Crystal, Case, Method, Remark, Result
amorphous oxide with a metal composition of In:Ga:Zn = 3:1:1, "O atom (bonded to 2 In and 1 Ga; 3.80 Å from the defect) at an O vacancy with one H 3.9 Å away (charge -1; as H on metal; the missing O was bonded to 2 In and 1 Zn; the metals nearest to the vacant site are Ga at 1.1 Å, Zn at 1.8 Å, Zn at 2.0 Å, In at 3.3 Å and Zn at 3.4 Å)", r2SCAN, "not checked against measurements; a learned potential made the glass; it may ionize in a larger cell; metals trap two of the electrons, and in HSE06 such forms are almost never as stable as charge +1; without the cell's charged background, about 0.2 eV higher per unit of positive charge; with the core hole its sign may differ", initial-state O 1s binding-energy shift (relative to its element's mean in the defect-free film) -0.71 eV; initial-state O 1s binding-energy shift (relative to the same atom without the defect) -0.16 eV
gas-phase dissociation SePhCl⁺ → SeCl + Ph⁺, -, ωB97M-V//ωB97X-D3(BJ), not checked against measurements, dissociation energy at 0 K 2.99 eV
amorphous oxide with a metal composition of In:Ga:Zn = 3:2:1, "O atom (neighbours Ga at 1.84 Å (which has 4 O), Zn at 2.11 Å (5 O), In at 2.18 Å (6 O), In at 2.20 Å (6 O)), quenched structure 5, no defects, broadening of 1 eV, energy axis shifted so the ZnO peak matches experiment", r2SCAN with half a core hole, such values missed their lab check; a learned potential made the glass, onset of the O K-edge absorption (where the cross-section reaches 0.25 Mb) 532.15 eV; centroid of the O K-edge absorption (over 528 to 548 eV) 538.78 eV; peak energy of the O K-edge absorption (1st of 3 peaks) 536.6 eV; peak energy of the O K-edge absorption (2nd of 3 peaks) 541.3 eV; peak energy of the O K-edge absorption (3rd of 3 peaks) 545.1 eV
baddeleyite (ZrO2), "substitutional gold impurity at the zirconium site (Au_Zr), spin state with total moment 1 μB for defect charge 0 and 0 μB for defect charge -1", HISS, "one charge is never the lowest (negative U); such barriers missed their lab check, and real ones can be far lower", classical capture barrier from the configuration-coordinate curves (electron capture at charge 0) 1.48 eV; Marcus capture barrier (electron capture at charge 0) 1.42 eV
diamond (C), "magnesium at a substitutional site complexed with oxygen at a substitutional site (Mg_C–O_C), charge 0, spin 1, about Cs symmetry, nucleus: C with 3 C at 1.49 to 1.50 Å and 1 Mg at 2.01 Å, 4.31 Å from the atom with the most spin", HSE06, the ground state is unsure, principal ¹³C hyperfine value (smallest in size) 30.0 MHz; principal ¹³C hyperfine value (middle in size) 30.3 MHz; principal ¹³C hyperfine value (largest in size) 107 MHz; core-polarization part of the isotropic ¹³C hyperfine coupling -29.5 MHz
reaction Cu(P(CH3)3)Cp(g) + 1/2 HCHO(g) → Cu(s) + CpH(g) + P(CH3)3(g) + 1/2 CO(g), -, r2SCAN+rVV10//rev-vdW-DF2, "this method missed its lab check, putting depositions too far uphill", electronic reaction energy -0.08 eV; reaction free energy with each gas at 1 bar (200 °C) -0.77 eV; reaction free energy with each gas at 1 bar (300 °C) -0.90 eV; reaction free energy with each gas at 1 bar (400 °C) -1.02 eV
the reaction Si2Cl6* → 2 SiCl3* on Si-terminated tetragonal MoSi2(112) precovered with 3.0 (Cp) per nm², 1.65 nm² cell, harmonic transition-state theory on r2SCAN+rVV10//rev-vdW-DF2, "the same calculation in rev-vdW-DF2 missed its lab check on clean surfaces' barriers; the surface itself rearranges; the layer rearranges into a higher form than its reference, and a lower one may exist; the search may have missed a lower arrangement of the layer; DFT didn't follow the whole path; may be too fast, as any rise to the separated fragments isn't counted; further bonds break past the saddle", "log10 of the forward rate constant in s⁻¹ (200 °C) -13.2; log10 of the forward rate constant in s⁻¹ (300 °C) -8.8; log10 of the forward rate constant in s⁻¹ (400 °C) -5.7; log10 of the reaction probability per collision from the gas (300 °C, if the layer doesn't block it) -20.6"
[Bi(C4H4O6)(H2O)5]⁺(aq) ⇌ [Bi(C4H3O6)(H2O)3](aq) + 2 H2O + H⁺(aq), "ligand, in any protonation state: L-tartrate", ωB97M-V/SMD//B3LYP-D4 with 12 explicit outer waters, this method missed its lab check; the method's mean absolute error on like measurements is 1.6 log units, pKa at 25 °C 2.3; standard Gibbs energy of reaction at 25 °C 12.9 kJ/mol
interstitial Rh in amorphous Si2N2O, "energetically preferred site of each cell, arithmetic mean over cells", r2SCAN, not checked against measurements; a learned potential made the glass; the guest binds to a flaw of the glass in some cells, transition level above valence band (+2/+1) 0.04 eV; transition level above valence band (+1/0) 0.71 eV; transition level above valence band (0/-1) 1.66 eV
gas-phase proton-transfer reaction Ti(OH)3I + H2O → Ti(OH)4 + HI, -, transition-state theory with Eckart tunneling on PW6B95-D3(BJ)//ωB97X-D3(BJ), the same calculation in ωB97M-V missed its lab check on rates, "log10 of the rate constant in cm³ molecule⁻¹ s⁻¹ (100 °C, high-pressure limit) -16.3; log10 of the rate constant in cm³ molecule⁻¹ s⁻¹ (200 °C, high-pressure limit) -15.8; log10 of the rate constant in cm³ molecule⁻¹ s⁻¹ (300 °C, high-pressure limit) -15.4; log10 of the rate constant in cm³ molecule⁻¹ s⁻¹ (400 °C, high-pressure limit) -15.1"
Al-site-doped AlAs (F-43m) with 6.8×10²⁰ Zn atoms per cm³ (3.12% of that sublattice), "neutral dopants arranged periodically, fixed undoped r2SCAN cell, without spin-orbit interaction", HSE06 on r2SCAN geometries, this method missed its lab check, optical effective mass (undoped host with as many holes in rigid bands) 0.531 m_e; unscreened plasma energy (undoped host with as many holes in rigid bands) 1.33 eV
hydroxylated (-111) facet of m-HfO2 bearing 2.3 terminal and 2.3 bridging OH groups plus 2.3 adsorbed H2O per nm², "surface O atom (bonded to 3 Hf, and to Zr of the adsorbate; 1.4 Å below the adsorbate-free surface's top heavy atom) beside the adsorbed product of the step O-H* + Zr(NMe2)4 → O-Zr(NMe2)3* + HNMe2, at a coverage of 0.76/nm²", r2SCAN ΔSCF on r2SCAN+rVV10 geometries, "its lab check passed, but had no case like this; the product may have lower forms", "core-level O 1s binding energy (from the vacuum level of the adsorbate-free surface, calibrated to one measured line) 534.72 eV; core-level O 1s binding-energy shift (relative to the substrate's own line) -0.02 eV; initial-state part of the O 1s shift (relative to the substrate's own line) 0.16 eV; final-state (screening) part of the O 1s shift (relative to the substrate's own line) -0.18 eV"